First-principles data

When (cyclopentadienyl)tris(dimethylamido)hafnium adsorbed on a full inhibitor layer of pivalic acid (bound by tBuCOOH → C5H9O2* + ½ H2; 3.8 per nm²), less one molecule per cell, on bare Ru(0001) (1.57 nm² cell) is calculated with r²SCAN+rVV10 (remark: not checked against measurements), the ΔE_ads for the molecularly adsorbed state (negative = stable) is -0.75 eV.
We ran ωB97M-V//ωB97X-D3(BJ) on the gas-phase dissociative ionization e⁻ + GaMe(nPr) → Ga(nPr)⁺ + CH3 + 2 e⁻ (remark: not checked against measurements) and found that its thermochemical threshold Eth(0 K) is 8.71 eV.
We ran r²SCAN+rVV10 on a surface Ta atom (bonded to 5 N, and to O of the adsorbate; 0.5 Å below the adsorbate-free surface's top heavy atom; one of 2 alike) beside reacted acetylacetone (enol) (split into C5H7O (on Ta) and OH (on Ta)) on bare cubic TaN(100), distorted (coverage 0.65 per nm²) (remark: the thin slab distorts; the surface is metastable, as it has a lower form; other products may be lower) and found that its minimum Ta–N bond length is 2.11 angstrom, its longest Ta-N bond distance is 2.33 angstrom and its Ta–O bond length to the adsorbate is 2.01 angstrom.
We ran ωB97X-D3(BJ) on gaseous SiMe2(iBu) (name: isobutyldimethylsilicon) and found that its net atomic charge of silicon in the Hirshfeld scheme is 0.27 e, its q_Hirshfeld per Me ligand is -0.09 e, its Hirshfeld charge on the isobutyl ligand is -0.08 e, its unpaired spin population on silicon from Hirshfeld analysis is 0.73, its Hirshfeld spin density on each methyl ligand is 0.08 and its Hirshfeld spin population on the isobutyl ligand is 0.10.